First-principles data

Within r²SCAN+rVV10, a 2D sheet of AsMnS4 (C2/m, #12) (1 ML) is found to have a density of states N(E) averaged over approximately EF ± 0.2 eV of 0.166 states/eV per atom, an electron spin polarization in an energy window around EF of 0.54 % and a maximum atom-resolved spin moment of 2.789 Bohr magnetons.

A rhodium-on-germanium substitution in CoGeMn2 (F-43m, #216) (site fraction 1/8) was studied in r²SCAN+rVV10, where its density of states N(E) averaged over approximately EF ± 0.4 eV equals 0.477 states/eV per atom, its electron spin polarization in an energy window around EF equals -5.87 %, its total spin moment per cell equals 67.09 Bohr magnetons and its maximum atom-resolved spin moment equals 3.660 Bohr magnetons.

Within HSE06, In2GaAl2As5 (Imm2) is found to have a calculated energy band gap of 1.3 eV.

Zr2TiNb3N6 (P3m1) was studied in N12, where its density of states N(E) averaged over approximately EF ± 0.4 eV equals 0.369 states/eV per atom.

Al4MgPd5 (P4/mmm, #123) was studied in rev-vdW-DF2 (remark: doubtful: it includes the strain energy of another functional's geometry), where its ΔHf equals -0.8 eV per atom.

Within PBEsol, Ce substituting for La in orthorhombic LaYO3 (Pnma) (1 in 8) is found to have a total spin moment per cell of 1 Bohr magnetons and a maximum atom-resolved spin moment of 0.906 Bohr magnetons.

The (100) facet of AuNb4 (C2/m, #12) (13.4-Å-thick slab) was studied in HSEsol, where its vacuum work function equals 3.5 eV.

Mg3O8Zn5 (Pm, #6) was studied in rigid-ion Morse (force field), where its mixing energy relative to ZnO and MgO in the R3m structure equals -0.348 meV per atom.

A neutral copper vacancy in BaCu2In (R-3m, #166) (32-atom simulation cell, with respect to the elemental phases) was studied in SevenNet-0 (machine-learned potential), where its E_f equals 0.2 eV.

CuSeTl (P4/nmm, #129) was studied in MS0 (remark: doubtful: it includes the strain energy of another functional's geometry), where its ΔHf equals -0.2 eV per atom. Measurements on CuSeTl (P4/nmm) find a formation enthalpy of -80.5 kJ/mol (298 K, EMF).

Within HSE06, a gold-on-scandium substitution in wolframite-type scandium niobate (P2/c, #13) (site fraction 1/4) is found to have a unit-cell parameter a of 4.805 Å, a b-axis lattice constant of 5.721 Å, a c-axis lattice parameter of 5.110 Å, a mean dopant–neighbour distance over the 6 closest atoms of 2.163 Å and an atomic volume change ΔΩ/Ω0 of 1.271 %.

A germanium-on-arsenic substitution in AsCNbTa (P-3m1, #164) (site fraction 1/8) was studied in HISS, where its density of states N(E) averaged over approximately EF ± 0.4 eV equals 0.242 states/eV per atom.

A lead-on-nickel substitution in nickel tantalate (P4_2/mnm, #136) (site fraction 1/4) was studied in LDA, where its total spin moment per cell equals 6 Bohr magnetons and its maximum atom-resolved spin moment equals 1.546 Bohr magnetons.

Within PBEsol+DMFT, a germanium-on-iron substitution in perovskite strontium ferrate(IV) (12.5% Ge doping) is found to have a largest persistent d-electron local moment in the paramagnet of 4.028 Bohr magnetons and a maximum instantaneous local moment of a d shell of 4.149 Bohr magnetons.

Within HSE12s, the (101) facet of BIr4Mg2Sc2 (I4/mmm, #139) (18.7-Å-thick slab) is found to have a density of states N(E) averaged over approximately EF ± 0.2 eV of 0.192 states/eV per atom.

Within MS0, a bismuth-on-antimony substitution in Au2SbSr2 (Immm, #71) (25% Bi doping) is found to have a density of states N(E) averaged over approximately EF ± 0.4 eV of 0.418 states/eV per atom.

Neutral zinc on the yttrium site in Ga2YZn (P4/mmm, #123) (supercell of 32 atoms) was studied in LDA, where its density of states N(E) averaged over approximately EF ± 0.4 eV equals 0.416 states/eV per atom.

Co substituting for Fe in Fe3Ga (Pm-3n) (1 in 24) was studied in r2SCAN, where its unit-cell parameter a equals 4.616 Å, its mean dopant–neighbour distance over the 14 closest atoms equals 2.680 Å and its atomic volume change ΔΩ/Ω0 equals -0.292 %.

Within PBEsol, the (100) facet of orthorhombic ruthenium diboride (5.7-Å-thick slab) is found to have a density of states N(E) averaged over approximately EF ± 0.2 eV of 0.358 states/eV per atom.

Within HSE03, a neutral Ti-on-Mo antisite (site 1 of 2) in WTiMo2Te8 (P1) (24-atom cell) is found to have a density of states N(E) averaged over approximately EF ± 0.4 eV of 0.480 states/eV per atom.

Within HSE06, an antimony-on-tin substitution in CuLa8Sn2 (P-1, #2) (site fraction 1/6) is found to have a density of states N(E) averaged over approximately EF ± 0.4 eV of 0.822 states/eV per atom.

Within PBEsol, the (001) surface of Y3Cu2Zn4 (C2/m) (22.7 Å film) is found to have a density of states N(E) averaged over approximately EF ± 0.2 eV of 0.835 states/eV per atom.

Hg substituting for Zn in VNi2Zn (P4/mmm) (1 in 8) was studied in PBEsol, where its density of states N(E) averaged over approximately EF ± 0.4 eV equals 0.727 states/eV per atom.

Within r2SCAN, Pb6Se5Te (C2/m, #12) is found to have a calculated minimum direct band gap of 0.718 eV.